CaCu5-type LaCo5, ion: H, by: interstitial by the learned potential PET-OMat (on structures that it relaxed and DFT didn't) -> migration barrier for interstitial H, by a learned potential 0.34 eV, migration barrier for interstitial H in all three directions, by a learned potential 0.41 eV